## Cs4SrCdTe4 (I222)
r²SCAN+rVV10 results
net spin moment: 0.00 μ_B/atom